| formula | symmetry | system | functional | remark | result | experimental value |
|---|---|---|---|---|---|---|
| trigonal ScHfIrPtSb2 | P3m1 | - | r2SCAN+rVV10 | - | density ρ 11.32 g/cc; energy relative to the most stable decomposition products 8 meV atom⁻¹; cohesive energy E_c 6.19 eV per atom | - |
| monoclinic Ca2Pd2Sn | C2/c | - | r2SCAN, for the best-conducting or the mean polarisation | above a zero of ε1 at 3.49 eV that is too damped to count | lowest plasmon energy (best-conducting or mean polarization) 10.85 eV | - |
| inverse perovskite LiBaF3 | - | - | r2SCAN | - | density ρ 5.29 g/cc; energy relative to the most stable decomposition products -18 meV atom⁻¹; cohesive energy E_c 5.05 eV per atom | density = 5.24 g/cm³ (single crystal) |
| orthorhombic GaAlTeO6 | Cmmm | - | HSE06 | - | mean atomic volume 9.9 Å3/atom | - |
| tetragonal Cs4CaP | P4/nmm | - | r2SCAN | - | mean atomic volume 70.8 Å3/atom | - |
| cubic MgNi2Cd | Fm-3m | - | a learned potential, quasi-harmonic to first order, on a structure that the potential relaxed and DFT didn't | - | thermal expansion coefficient along the c axis at 300 K from a machine-learned potential 16.0 ×10⁻⁶ K⁻¹ | - |
| monoclinic Y2Zr4O11 | Cm | start: r²SCAN, carriers: holes | G₀W₀@r2SCAN, with spin-orbit coupling where it matters, averaged at 300 K, over all directions | - | avg. m_h* at the G0W0 level 2.27 m_e | - |
| Ti4Ta2O13 | C2/c | - | r2SCANh | - | theoretical minimum vertical gap between the valence and conduction bands 3.36 eV; theoretical band gap including spin-orbit coupling 3.36 eV; density ρ 6.13 g/cc; energy relative to the most stable decomposition products 20 meV atom⁻¹ | - |
| tetragonal CuAlTe2 | P-4m2 | carriers: electrons | PBEsol, with HSE06's band energies | - | acoustic phonon contribution to electron resistivity (to the nearest 5%) 5 %; n-type density-of-states effective mass from HSE06 bands 0.44 m_e | - |
| cubic MgNiH3 | Pm-3m | - | PBEsol | - | density ρ 3.93 g/cc; energy relative to the most stable decomposition products 11 meV atom⁻¹; Fermi-level density of states 0.13 per eV per atom | - |
| rhombohedral Ta16CuGa7C4 | R3m | - | r2SCAN | - | K_0 229 GPa | - |
| Ge3SiO8 | Cmmm | - | PBEsol | - | mean atomic volume 9.0 Å3/atom | - |
| trigonal BaMgMn2O6 | P-31m | - | HSE06 | - | theoretical minimum vertical gap between the valence and conduction bands 4.20 eV | - |
| triclinic Cs6Cd6Te11 | P1 | no spin | r2SCAN+rVV10 | - | mean atomic volume 40.4 Å3/atom | - |
| KCaMoReO8 | P2/c | - | r2SCAN | - | shear modulus 25 GPa; E 64 GPa | - |
| Na2MnTiS4 | P2/m | - | time-dependent r2SCAN | - | energy loss at the strongest EEL peak by time-dependent density functional theory 19.2 eV | - |